Q: What does r2SCAN give for Mo_Si at the 60° perfect dislocation in Si (space group Fd3̄m) (Burgers vector 1/2⟨110⟩, line along ⟨110⟩, glide plane (111), core structure: glide set, with a 5/7 ring and its core atoms paired along the line, one defect per 15.4 Å of line) (remark: this method missed its lab check)?
A: The binding energy to the dislocation (positive = attractive) at a Fermi level 0.21 eV above the VBM is 1.07 eV and the binding energy to the dislocation (positive = attractive) at a Fermi level 0.34 eV above the VBM is 0.98 eV.